Crystal & Symmetry & Case & Theory & Remark & Static dielectric constant \\
\hline
scheelite-type scandium vanadate & I41/a & - & DFT (PBEsol) & - & 23.1 \\
In2N7Sc2Y3 & R3m & - & DFT (PBEsol) & doubtful & 50.7 \\
MgTe4Zn3 & P-4m2 & - & DFT (PBEsol) & - & 10.6 \\
Br4HgLi2 & I-42m & 1.5 GPa & DFT (r2SCAN) & - & 6.6 \\
HfMgO6Y2 & R-3 & - & DFT (PBEsol) & - & 18.3 \\
AgF6Fr2Ga & Fm-3m & - & DFT (PBEsol) & - & 9.6 \\
BrH4ILiNaO2 & Pm & 8 GPa & DFT (r2SCAN) & - & 6.0 \\
CuInSiS4 & I-4 & +0.5% biaxial strain in the (001) plane & DFT (r2SCAN) & - & 9.0 \\
AcRbSeTe & R3m & - & DFT (r2SCAN) & - & 10.8 \\
Au2HgGeS2Se2 & C2 & - & DFT (PBEsol) & doubtful & 13.2 \\
Al2Cd3Se6 & R3 & - & DFT (PBEsol) & - & 9.8 \\
IO6PtRb & P312 & +1.6% (11-20) biaxial strain, out-of-plane dimension fixed & DFT (r2SCAN) & - & 7.1 \\